First-principles data

1. Pd₅P in C2/m, (023) slab: r2SCAN work function Φ 4.94 eV
2. NiSn2 in Fm-3m, (110) surface, no spin: r2SCAN work function Φ 4.48 eV
3. Cu3SbTe4 in I-42m, (102) surface: r2SCAN work function Φ 5.06 eV
4. ScTi₂Co₃ in P4/mmm, (111) slab: r2SCAN work function Φ 3.70 eV
5. alpha-Ta₂C in P3̄m1, (011̄3) slab: r2SCAN work function Φ 4.07 eV
6. CaNi₅ in P6/mmm, (213̄0) slab: r2SCAN work function Φ 3.60 eV
7. Mn₂Pd₅Zn in Pbam, (201) slab: r2SCAN work function Φ 4.59 eV
8. Sc₂Ni₂Si₃ in Cmcm, (112) slab, spin-paired calculation: r2SCAN work function Φ 4.20 eV